At the DFT-r2SCAN level, HfRuIrIn (F-43m, #216) shows a shear modulus μ of 112 GPa, a Young modulus of 285 GPa, a Poisson ratio of 0.28, a mass per unit volume of 14.6 g cm⁻³, a bulk modulus of 215 GPa and a Ranganathan–Ostoja-Starzewski anisotropy index of 0.09.
At the DFT-r2SCAN level, Li2HgHfF8 (I-4) shows a first-neighbor distance r(Li–F) of 1.88 Å, a first-neighbor distance r(Hf–F) of 2.07 Å and a first-neighbor distance r(Hg–F) of 2.33 Å.
According to r2SCAN+U+rVV10 shifted to the HSE06 gap, MgMn(OH)2Cl2 (P3m1, #156) has a RI (long-wavelength limit) of 1.75, an electronic contribution to the dielectric constant of 3.05, a real part of the complex refractive index at 589 nm of 1.77, a long-wavelength birefringence of 0.011, a birefringence at 589 nm of 0.009 and a V-number of 49.
At the DFT-r2SCAN level, double perovskite Ca2AlNbO6 shows a mean atomic volume of 11.1 Å3/atom.
At the DFT-r2SCAN level, LaIr3Ga4 (P4/mmm) shows a La 5d electron count per atom (filled states) of 2.0, a DOS-weighted average of E − EF over occupied La 5d states of -3.12 eV, a La 4f electron count per atom (filled states) of 0.2, a DOS-weighted average of E − EF over occupied La 4f states of -2.18 eV, an Ir 5d electron count per atom (filled states) of 8.1 and a DOS-weighted average of E − EF over occupied Ir 5d states of -2.87 eV.
According to DFT-r2SCAN, WPd8 (I4/mmm, #139) has a reflectivity at 450 nm of 70 %, a reflectivity at 550 nm of 67 %, a reflectivity at 633 nm of 68 % and a reflectivity at 650 nm of 68 %.
At the DFT-r2SCAN level, ScVB3 (Cmcm) shows an electronic density of states at the Fermi level N(EF) of 0.38 per eV per atom.
At the DFT-r2SCAN level, La4RuRh (P2_1/c, #14) shows an intraband plasma frequency of 2.46 eV, a square root of the mean-square Fermi velocity of 3.28 ×10⁵ m/s, an interconnect figure of merit ρλ of 28.4 ×10⁻¹⁶ Ω m², an ωp,min of 2.35 eV, an ωp,max of 2.67 eV and a ρλ product along the best axis of 24.8 ×10⁻¹⁶ Ω m².
According to DFT-r2SCAN, TaVAl2 (P4/mmm) has a density of states at the Fermi level with spin-orbit coupling of 0.39 per eV per atom and a cohesive energy per atom with spin-orbit coupling (SOC) of 5.12 eV per atom.
According to DFT-r2SCAN, Zr4CuInN2 (P-6m2) has a Zr 4d partial density of states at the Fermi level per eV per Zr atom of 0.78, a Cu 3d partial density of states at the Fermi level per eV per Cu atom of 0.14, an In 5s partial density of states at the Fermi level per eV per In atom of 0.016, an In 5p partial density of states at the Fermi level per eV per In atom of 0.14 and a N 2p partial density of states at the Fermi level per eV per N atom of 0.11.
According to r2SCAN+U, V9O22 (P1, #1) has a theoretical direct band gap of 0.75 eV.
At the r2SCAN shifted to the HSE06 gap + spin-orbit coupling level, CaBiGaO4 (Cmcm, #63) shows a refractive index n along [100] at λ = 589 nm of 2.17, a refractive index along the b axis at 589 nm of 2.28 and a refractive index n in the crystallographic c direction at λ = 589 nm of 2.38.